At the DFT (r2SCAN) level, one hydrogen atom at an oxygen vacancy site in a-InGaZnO$_4$ (cooling rate of 3 K/ps) (one H–Zn bond (1.75 Å) and one H–In bond (1.92 Å), first O neighbour of H at 2.75 Å, defect in the +1 charge state) (remark: a learned potential made the glass; this method's wavenumbers just missed their lab check) shows a highest-frequency H vibrational mode (harmonic) of 1403 cm-1 and a Bader charge of H of -0.46 e.